Task: estimate the BLYP result for the (100) surface of CoAuSi$_2$ (Pmn2$_1$) (film 10.5 angstroms in thickness).
Answer: work function 4.4 eV

In the lab, NbSe2 (P-6m2) shows a = 3.449, c = 25.19 Å (layered hexagonal) and a density of 6.28 g/cm³ (layered hexagonal).
Task: estimate the PBE+D3(BJ) result for 4Ha-NbSe$_2$.
Answer: lattice constant a 3.421 Å, lattice constant c 24.44 Å, density 6.726 g/cm³, mean distance to the nearest neighbour 2.589 Å and mean spacing of the layers 6.110 Å

Task: estimate the GFN1-xTB (tight binding) result for a substitutional Ta impurity at the Ti site (Ta$_{\mathrm{Ti}}$) in 1T-TiS$_2$ (sublattice concentration 1/9) (remark: doubtful: it relaxed to a cell whose proportions differ from the given one's by over 8%).
Answer: density of states within about 0.4 eV of the Fermi level 0.607 states/eV per atom

Q: What does DFT (r2SCAN) give for Cl substituting for C in TiWC2 (R-3m) (1 in 26)?
A: The substitution energy is 1.4 eV.

Q: What does DFT (PBE) give for a neutral Sb-site vacancy (V$_{\mathrm{Sb}}$) in InGaAsSb (R3m) (28-atom host supercell) (remark: doubtful: the moment doesn't fit the electron count, so bands are partly filled on this k-mesh)?
A: The net spin moment of the cell is 0.536 μB and the largest spin moment on one atom is 0.027 μB.

Task: estimate the r²SCANh result for a neutral Bi-site vacancy (V$_{\mathrm{Bi}}$) in K$_2$AgBi (Cmcm) (32-atom host supercell).
Answer: calculated widest gap near the Fermi level 0.770 eV, calculated gap between filled and empty levels 0.450 eV, net spin moment of the cell 1 μB and largest spin moment on one atom 0.038 μB

Q: What does DFT (PBEsol) give for Ta$_2$NbVSe$_{16}$ (I422)?
A: The formation energy is -0.5 eV/atom.

Q: What does PBE+D3 give for the neutral Ga self-interstitial (Ga$_{\mathrm{i}}$) in InGa$_3$Te$_2$Se$_2$ (P3m1) (relative to the pure elements, supercell of 32 atoms) (remark: doubtful: it includes the strain energy of another functional's geometry)?
A: The formation energy is 1.3 eV.

Q: What does DFT (PBEsol) give for TiTaC2 (P4/mmm)?
A: The volume is 10 Å³/atom.

Q: What does HSE06@PBE give for InGaAl₂N₄ (112̄0) (P3m1) (8.1 Å thick film)?
A: The electron affinity is 3.9 eV.

Q: What does DFT (PBEsol) give for a neutral Ti-site vacancy (V$_{\mathrm{Ti}}$) in α2-Ti$_3$Al (aluminum-rich, 24 atoms/cell)?
A: The formation energy is 2.1 eV.

Q: What does DFT-LDA give for a substitutional B impurity at the Si site (B$_{\mathrm{Si}}$) (site 2 of 7) in Ge$_3$Si$_7$ (Cm) (sublattice concentration 1/21)?
A: The substitution energy is 0.9 eV.

Task: estimate the PBE+D3(BJ) result for a neutral S vacancy (site 3 of 3) in Mo2S3Se (Pmn21) (24-atom cell).
Answer: mean outward shift of the defect site's first shell of neighbours -0.026 Å and largest shift of a host atom 0.055 Å

Task: estimate the DFT (PBE) result for the (100) surface of TiGeO$_4$ (Pmn2$_1$) (film 8.7 angstroms in thickness) (remark: doubtful: it includes the strain energy of another functional's geometry).
Answer: surface energy 1.4 J/m2

Q: What does DFT (r2SCAN) give for a neutral Ir-site vacancy (V$_{\mathrm{Ir}}$) in Re$_3$Ir (I4/mmm) (32-atom host supercell)?
A: The density of states within about 0.4 eV of the Fermi level is 0.735 states/eV per atom.

In the lab, CuAlSe2 (I-42d) shows a band gap of 2.67 eV (direct).
Q: What does DFT-LDA give for chalcopyrite CuAlSe$_2$?
A: The calculated smallest direct gap is 0.713 eV.